Computed values

K at the Ga position in monoclinic Ga₂O₃ (6-coordinate Ga site, mean Ga–O bond length 2.00 Å, spin-only moments 1 μB (charge -1) and 0 μB (charge -2)) was studied in DD-r2SCAN (remark: one charge is never the lowest (negative U); the host also self-traps holes; such values missed their lab check), where its Eem^vert (h⁺ capture, initial q = -2) equals 1.14 eV and its Franck-Condon photoionization energy for hole release from charge -1 equals 3.76 eV.
Ir at the In position in bixbyite In₂O₃ (6-coordinate In site, mean In–O bond length 2.18 Å, spin-only moments 3 μB (charge +3) and 2 μB (charge +2)) was studied in DD-r2SCAN (remark: such values missed their lab check), where its vertical emission energy for radiative capture of an electron by the defect in charge state +3 equals 2.06 eV.
Within DD-r2SCAN, the C-Cl pair (C(Si)–Cl(C)) in 4H-SiC (hexagonal C site plus cubic (k) Si site, M(q = +1) = 0 μ_B, M(q = 0) = 1 μ_B) (remark: such values missed their lab check) is found to have a vertical emission energy for radiative capture of an electron by the defect in charge state +1 of 0.15 eV, an optical ionization energy (vertical) for electron detrapping from charge 0 of 1.57 eV, an Eem^vert (h⁺ capture, initial q = 0) of 1.93 eV and a Franck-Condon photoionization energy for hole release from charge +1 of 3.36 eV.
Ba at the Zr position in monoclinic ZrO₂ (P2₁/c) (total magnetic moment 1 μB for q = +1 and 0 μB for q = 0) was studied in DD-r2SCAN (remark: the same atoms are lower as another defect; such values missed their lab check), where its vertical emission energy for radiative capture of an electron by the defect in charge state +1 equals 3.41 eV.
An Y vacancy in cubic Y₂O₃ (6-coordinate Y site, mean Y–O bond length 2.28 Å, spin-only moments 2 μB (charge +1) and 1 μB (charge 0)) was studied in HISS (remark: such values missed their lab check), where its vertical emission energy for radiative capture of an electron by the defect in charge state +1 equals 3.45 eV and its optical ionization energy (vertical) for electron detrapping from charge 0 equals 6.26 eV.
Within DD-r2SCAN, the Hf-H pair (Hf(Al)–Hᵢ) in alpha-Al₂O₃ (R3̄c) (spin state with total moment 0 μB for defect charge +2 and 1 μB for defect charge +1, metastable form of the defect at charge +1) (remark: one charge is never the lowest (negative U); the pair isn't bound at some charges; such values missed their lab check) is found to have a vertical emission energy for radiative capture of an electron by the defect in charge state +2 of 1.27 eV, an optical ionization energy (vertical) for electron detrapping from charge +1 of 3.67 eV, an Eem^vert (h⁺ capture, initial q = +1) of 6.48 eV and a Franck-Condon photoionization energy for hole release from charge +2 of 8.88 eV.
Within HISS, a N interstitial in cubic diamond (C) (total magnetic moment 1 μB for q = 0 and 0 μB for q = -1) (remark: such values missed their lab check) is found to have a vertical emission energy for radiative capture of an electron by the defect in charge state 0 of 1.37 eV, an optical ionization energy (vertical) for electron detrapping from charge -1 of 1.49 eV, an Eem^vert (h⁺ capture, initial q = -1) of 4.53 eV and a Franck-Condon photoionization energy for hole release from charge 0 of 4.65 eV.
The Sr-vacancy pair (Sr(Hf)–V(O)) in m-HfO₂ (3-coordinate O site, mean O–Hf bond length 2.08 Å, spin-only moments 0 μB (charge +2) and 1 μB (charge +1), charge +1 in a higher-lying local minimum) was studied in HSE06 (remark: one charge is never the lowest (negative U); the host also self-traps holes; such energies were too low in their lab check), where its Eem^vert (h⁺ capture, initial q = +1) equals 2.55 eV and its Franck-Condon photoionization energy for hole release from charge +2 equals 5.12 eV.
Within HISS, Mg at the Ti position in anatase (TiO₂) (total magnetic moment 1 μB for q = +1 and 0 μB for q = 0) (remark: the same atoms are lower as another defect; such values missed their lab check) is found to have a vertical emission energy for radiative capture of an electron by the defect in charge state +1 of 1.29 eV.
Within HSE06, the Ga-vacancy pair (Ga(Hf)–V(O)) in ZrHfO₄ (Pc) (O site, CN = 2 Hf + 1 Zr, ⟨d⟩ = 2.11 Å, M = 1 μB (q = +2) and 0 μB (q = +1)) (remark: such energies were too low in their lab check) is found to have a vertical emission energy for radiative capture of an electron by the defect in charge state +2 of 3.68 eV.
Within HSE06, a complex of substitutional Au and a vanadium interstitial in diamond cubic Si (Fd3̄m) (total magnetic moment 2 μB for q = 0 and 3 μB for q = -1) (remark: such energies were too low in their lab check) is found to have a vertical emission energy for radiative capture of an electron by the defect in charge state 0 of 0.29 eV, an optical ionization energy (vertical) for electron detrapping from charge -1 of 0.50 eV, an Eem^vert (h⁺ capture, initial q = -1) of 0.64 eV and a Franck-Condon photoionization energy for hole release from charge 0 of 0.85 eV.